formula, space group, functional, remark, result
Au2PtTi, "Cmcm, no. 63", DFT (r2SCAN), -, density of states within about 0.2 eV of the Fermi level 0.686 states/eV per atom
La2CdSiO6, "R-3, no. 148", AM05, -, volume 12.3 Å³ per atom
AlTl2NaF6, "Fm-3m, no. 225", WC, -, mean electron effective mass 0.46 electron masses
potassium metagallate, "P63/mmc, no. 194", AK13, -, mean electronic relative permittivity 3.265; long-wavelength refractive index (mean over directions) 1.807; birefringence (extraordinary less ordinary index) -0.092
In2Au2Te3Se, "P1, no. 1", DFT (r2SCAN), doubtful, mean electronic relative permittivity 9.900; long-wavelength refractive index (mean over directions) 3.146
ZnTa2Ti3, "Cmmm, no. 65", DFT (r2SCAN), "doubtful: the cells may differ in a second way, such as a distortion that only some of them made, so their differences needn't come from the stated change", formation energy 0.01 eV per atom
Nb2WZrN4, "P3m1, no. 156", DFT (r2SCAN), -, volume 10.8 Å³ per atom
Pb3PO4F3, P1, SevenNet-0 (machine-learned potential), -, shear modulus (Hill average) 10.92 GPa; Young's modulus (Hill average) 26.88 GPa; Poisson's ratio (Hill average) 0.230; longitudinal speed of sound in a polycrystal 2.308 km/s; transverse speed of sound in a polycrystal 1.366 km/s; elastic Debye temperature 166.1 K